formula & space group & case & theory & remark & result & expt. \\
\hline
MgMoN2 & P63/mmc & -1% uniaxial strain along [0001] & PET-OMat-S (machine-learned potential) & - & strain energy 1.350 meV/atom; uniaxial stress (tension positive) -4.610 GPa & - \\
Hf$_{2}$ZnN & P6$_{3}$/mmc & - & r2SCAN & without LO-TO splitting & highest-frequency Γ mode without LO–TO splitting 542 1/cm & - \\
HfAu$_{4}$ & I4/m & +1% strain along [001], no Poisson relaxation & PBEsol & without LO-TO splitting & highest-frequency Γ mode without LO–TO splitting 138 1/cm & - \\
MoTaW$_{4}$ & Cmmm & - & optB88-vdW & - & density of electronic states g(E) within roughly 0.2 eV on either side of the Fermi level 0.413 states/eV per atom & - \\
Mg5SSe4 & Immm & - & PET-OMat-S (machine-learned potential) & - & lowest optical-branch frequency at the BZ center (negative for an imaginary mode) 86.94 1/cm; average κ$_{L}$ at 300 K 4.860 W/(m K); direction-averaged lattice contribution to the thermal conductivity at 300 K with every element isotopically pure 4.916 W/(m K) & - \\
Ga$_{2}$SiS & I$\bar{4}$2d & - & PBEsol & - & lowest optical-branch frequency at the BZ center (negative for an imaginary mode) 77.82 1/cm; mean clamped-ion dielectric constant 12.07; orientationally averaged refractive index in the long-wavelength limit 3.474 & - \\
CsKRb2Mg4P4 & I4mm & +1% biaxial strain in the (100) plane & HSE06 & - & calculated electronic band gap 2.18 eV & - \\
RhAuSn$_{2}$ & P$\bar{3}$m1 & - & r2SCAN & - & ρ × λ parallel to the c axis 18.85 10⁻¹⁶ Ω m² & - \\
Ca4SnP & P4/mmm & - & HSE06 & - & density of electronic states g(E) within roughly 0.4 eV on either side of the Fermi level 0.329 states/eV per atom; maximum zone-centre vibrational frequency of the computational cell 219.9 1/cm & - \\
BaMgAg$_{2}$In & I$\bar{4}$m2 & - & HISS & - & density of electronic states g(E) within roughly 0.2 eV on either side of the Fermi level 0.453 states/eV per atom & - \\
BaSrSi & Pnma & - & PBEsol & - & VRH shear modulus G 16.65 GPa; Young's modulus E in the Hill approximation 42.03 GPa; VRH Poisson's ratio 0.263; v$_{L}$ (polycrystal) 3.568 km s⁻¹; transverse sound velocity v$_{t}$ of the polycrystalline aggregate 2.025 km s⁻¹; Θ$_{D}$ (elastic) 205.9 K & - \\
Cd$_{2}$Mg$_{3}$S$_{2}$Te$_{3}$ & R3m & - & r2SCAN+rVV10 & - & formation energy -0.95 eV atom⁻¹ & - \\
Cd$_{2}$SeS & Cmmm & - & r2SCAN+D4 & - & static dielectric constant ε$_{0}$ 8.8 & - \\
ThOsH$_{6}$ & R$\bar{3}$m & - & SCAN+rVV10 & - & mean atomic volume 8.5 Å3/atom & - \\
HfO$_{2}$ & Pbcn & - & HSE06 & - & calculated lowest direct bandgap 6.467 eV & HfO2 (phase not stated): smallest direct gap = 5.9 eV \\
BaFeZnF$_{6}$ & P312 & - & HSE06 & doubtful: the result may have an error that comes from the set-up or the analysis & lowest optical-branch frequency at the BZ center (negative for an imaginary mode) -608.2 1/cm & - \\